Computed values

According to r2SCAN, rhombohedral Cu₂AgIn₄ in #166 has a mass density of 7.943 g/cc, a mean nearest-neighbour distance of 2.674 angstrom, a lattice constant a of 4.323 angstrom, a unit-cell parameter c of 26.90 angstrom and an average of the 8 shortest interatomic distances from the Cu site of 2.702 angstrom.